We ran DD-PBE0 on HSE06 geometries on a La–Si defect pair (La<sub>Hf</sub>–Si<sub>Hf</sub>) in monoclinic HfO<sub>2</sub> (charge 0, spin 1/2, about C1 symmetry, nucleus: O with 1 O at 2.10 Å and 3 Hf at 2.11 to 2.17 Å, with the most spin) (remark: a lower, rearranged state exists) and found that its ¹⁷O A<sub>iso</sub> is -72.1 MHz, its electron–nuclear dipolar coupling constant T for ¹⁷O (A∥ = A<sub>iso</sub> + 2T) is -87.5 MHz, its ¹⁷O quadrupolar coupling constant C<sub>Q</sub> is -7.50 MHz and its Voronoi atomic spin population ρ is 0.532 electrons.